ZrSn₂S₆ (No. 162), 2D slab, 3 layers thick
functional: HISS+SOC
electron affinity: 5.68 eV

(11-20) Al₅P₃AsSb surface (No. 160), 4.0 Å thick layer
functional: mTASK
ionization energy: 5.94 eV

L12 PtNi₃ (No. 221), substitutional germanium on the nickel site, 1/24 substitution
functional: DFT (PBEsol)
density of states within about 0.4 eV of the Fermi level: 1.491 states/eV per atom
spin polarisation near the Fermi level: -45.72 %
net spin moment of the cell: 16.13 μB
largest spin moment on one atom: 0.674 μB

Sr3SeTe2 (P-3m1), neutral Se vacancy, 24-atom cell
functional: DFT (r2SCAN)
mean outward shift of the defect site's first shell of neighbours: 0.009 Å
largest shift of a host atom: 0.011 Å